Calculated properties

formula  system  theory  length of the shortest H–Hf bond at the defect center [Å]  net μ_spin [μ_B]
monoclinic hafnium oxide  vacancy–H defect pair (V_{O}–H_{i}), defect charge -2, O site with CN = 4, C1 point symmetry  DFT-r2SCAN  1.953  1